Computed values

[r2SCAN+rVV10] UEr3Cs3S8 [R-3m]: average electron effective mass = 4.70 m_e
[r2SCAN+rVV10] Rb2NaHoCl6 [I4/m]: average electron effective mass = 2.40 m_e
[r2SCAN+rVV10] GeNTe [C2/m]: average electron effective mass = 0.12 m_e
[r2SCAN] BaPbO3 [Imma]: average electron effective mass = 0.52 m_e
[r2SCAN] GaAgTl2F6 [Fm-3m]: average electron effective mass = 0.61 m_e
[r2SCAN] Zr2N2S [P6_3/mmc]: average electron effective mass = 0.44 m_e
[r2SCAN+rVV10] C13H18N4O3S [P-1]: average electron effective mass = 5.20 m_e
[r2SCAN+U] FeO [C2/c]: average electron effective mass = 0.34 m_e
[r2SCAN] PuCa2O5 [C2/c]: average electron effective mass = 30.00 m_e
[r2SCAN+U] 9R-NiCsF3: average electron effective mass = 24.00 m_e
[r2SCAN+rVV10] ordered RbI0.75Cl0.25 [Cmmm]: average electron effective mass = 0.37 m_e
[r2SCAN+rVV10] CsPSeS2 [Immm]: average electron effective mass = 1.20 m_e